DFT results

InS, Ga substituting for In in a sheet, 1 in 18; PBEsol+D3(BJ); IP: 6.1 eV
Pd (Fm-3m), (311) surface, 10.5 Å film; LDA; density of states within about 0.2 eV of the Fermi energy: 2.240 states/eV per atom
Ni3Sn-type La3Al (P63/mmc), (0001) surface, 10.7 Å film; PBEsol; density of states within about 0.2 eV of the Fermi energy: 1.091 states/eV per atom
BaCa2Zn11 (Immm); PBEsol; formation energy from the elements: -0.2 eV atom⁻¹
(010)-oriented MgCu2In2S5 surface (Cm), 7.9 Å slab; HLE16; electron affinity (EA): 5.2 eV
calcium metagermanate (CaGeO3) (R-3), (11-20) facet, 5.2 Å slab; SevenNet-l3i5+D3(BJ) (machine-learned potential); surface energy γ: 1.0 J/m²
Mg4Sc5Al (P4/mmm); r²SCAN; unit cell dimension a: 3.537 Å; c lattice constant: 17.89 Å
HfTaNb (P3m1), neutral Nb vacancy, 27-atom cell; r²SCAN; mean outward displacement of first-shell atoms from the defect site: -0.038 Å; maximum change in position of a host atom: 0.341 Å
Fe2Pt3Ni (P4/mmm); HSE06; net magnetic moment μ: 1.5 μ_B/atom
PH4I (P4/nmm), sheet, 2 layers; HSE06+D3; calculated E_g (direct): 4.216 eV
(110)-oriented β-RhBi2 surface, 9.7 Å slab; r2SCAN+SOC; IP: 4.1 eV
Pb4SnS3Se2 (Imm2), neutral Pb_Se (next to 6 Pb), 30-atom cell, chemical potentials of the pure elements; r2SCAN+rVV10; energy of formation: 3.2 eV
BaLaTi2O6 (P4/mmm), Hf_Ba, substitution level 1/4; HSE06; density of states within about 0.4 eV of the Fermi energy: 0.306 states/eV per atom
LaPdHg (P31m); r2SCAN+SOC; density of states within about 0.4 eV of the Fermi energy: 0.654 states/eV per atom
In2GaPAs2 (P1), neutral Vac_Ga, 36-atom cell, chemical potentials of the pure elements; PET-OMat-S (machine-learned potential); energy of formation: 3.2 eV
SrMgAu2Ge2 (C2/m); r²SCAN (remark: doubtful); density of states within about 0.4 eV of the Fermi energy: 0.369 states/eV per atom
Ni7Cu2 (P-62m), neutral Ni_Cu, 27-atom cell, Cu-rich growth conditions; SevenNet-l3i5 (machine-learned potential); energy of formation: 0.0 eV
Rb2ReCl6 (Fm-3m), neutral Vac_Cl, supercell of 36 atoms; r2SCAN+D3(BJ)-ATM (remark: not the ground state); cell spin magnetic moment: 13 μ_B; highest spin magnetic moment among all atomic sites: 2.596 μ_B
InSnI3 (Cmcm), Br_I (site 2 of 2), substitution level 1/18; PBEsol; substitution energy E_sub: -0.2 eV
La4AlSbSe2 (P2/m); HSE06; volume: 31 Å^3/atom
Sr2ZnNSb (P21/m), neutral Sb vacancy, 30-atom cell; TM (remark: doubtful: the moment doesn't fit the electron count, so bands are partly filled on this k-mesh); calculated largest energy gap near the Fermi level: 0.514 eV; calculated highest occupied to lowest unoccupied eigenvalue gap: 0.000 eV
(110)-oriented RuFeIr4 surface (Pmmm), 8.7 Å slab; TASK (remark: doubtful); WF: 5.0 eV
(11-20)-oriented PdAuIn surface (R-3m), 6.6 Å slab; HSE06 (remark: doubtful: it includes the strain energy of another functional's geometry); surface energy γ: 0.8 J/m²
chalcopyrite CdSnAs2 (I-42d), Ag substituting for Cd, 1 in 8; B1WC (remark: doubtful); cell spin magnetic moment: 1.001 μ_B
(100)-oriented Ca2In3 surface (Fdd2), 5.4 Å slab; HSE06; density of states within about 0.2 eV of the Fermi energy: 0.467 states/eV per atom
MgCuPI (Pmm2), Te_P, with 25% tellurium; r2SCAN+D3(BJ); density of states within about 0.4 eV of the Fermi energy: 0.331 states/eV per atom
CuGa2PSeS (C222_1); HSE06; avg. distance from S to its 4 NNs: 2.316 Å
LiSrZnF6 (P312), neutral Li interstitial, 27-atom cell, from the pure elements; PET-MAD-S 1.6 (machine-learned potential); energy of formation: -6.1 eV
pyrochlore indium pyrosilicate, Cr_Si, substitution level 1/8; TASK; cell spin magnetic moment: 2 μ_B; highest spin magnetic moment among all atomic sites: 2.152 μ_B
Rh2AgSn4 (R-3m); r2SCAN+rVV10; density of states within about 0.4 eV of the Fermi energy: 0.393 states/eV per atom
L12 Pt3Sn (Pm-3m), (111) surface, 11.6 Å film; r²SCAN; average nearest-neighbor distance: 2.801 Å; slab thickness between the outermost nuclei: 9.656 Å; minimum nearest-neighbour distance: 2.758 Å
ordered HfS1.6Se0.4, neutral Se_S (site 2 of 4) in a sheet, 30-atom cell, chemical potentials of the pure elements; r²SCAN; energy of formation: 0.4 eV